Computed values

Task: estimate the r2SCAN+rVV10 result for the neutral zinc vacancy in zinc aluminum selenide (I-4).
Answer: change of the net moment by a vacancy 2 μB

Task: estimate the r²SCAN result for PbZrO4 (I41/a).
Answer: volume 12.2 Å³ per atom

Q: What does r2SCAN+U+rVV10 give for Zn2Mo3O8 (P63mc)?
A: The shear modulus is 76 GPa and the Young's modulus is 202 GPa.

Task: estimate the HSE06+D3 result for MgGa2SeS3 (Pnma).
Answer: formation energy -0.98 eV per atom

Task: estimate the DD-RSH-CAM with spin-orbit coupling result for Zn5O4F2 (Pmn21).
Answer: calculated band gap 4.37 eV

Q: What does r2SCAN+U give for Li3FeO4 (P2/c) (element: O, face: (1 0 0))?
A: The energy of a vacancy of O in a face is 0.10 eV.

Q: What does r2SCAN+rVV10 give for Cs2Be17NiHf18SnTe17 (C2)?
A: The formation energy is -0.64 eV per atom.

Q: What does r²SCAN give for LuCo2Si2 (I4/mmm)?
A: The shear modulus is 111 GPa and the Young's modulus is 272 GPa.

Q: What does HSE06 give for CsKNaPO4 (P213)?
A: The calculated least direct gap is 5.75 eV.

Task: estimate the r2SCAN+rVV10 result for CaPbCdF6 (P4/nmm).
Answer: net magnetic moment 0.00 μB per atom

Q: What does r²SCAN give for CsSc3O5 (Pnma)?
A: The density is 4.45 g/cm³, the energy above competing phases is -8 meV/atom and the cohesive energy is 6.44 eV/atom.

Task: estimate the r²SCAN result for CrSnF7 (P21/c).
Answer: shear modulus 29 GPa and Young's modulus 66 GPa

Q: What does r²SCAN give for In8Ga6O21 (P63/m)?
A: The formation energy is -1.94 eV per atom.

Task: estimate the r²SCAN result for the (001) surface of Nb12N13 (I-4m2) (slab: large).
Answer: adsorption energy of CO by r2SCAN -0.32 eV

Q: What does Slack's formula on r2SCAN's elastic constants give for CsK6Lu7Hf5O24 (C2/m)?
A: The lattice thermal conductivity at 300 K by Slack's formula is 0.4 W/(m K).

Task: estimate the r²SCAN result for Ca2Zr5N8(20-1) surface (C2/m).
Answer: ionization potential 4.36 eV